{"compound": "wurtzite ZnS", "system": "S-site Br, substituted fraction x = 1/18", "method": "r2SCAN", "substitution energy [eV]": 2.5}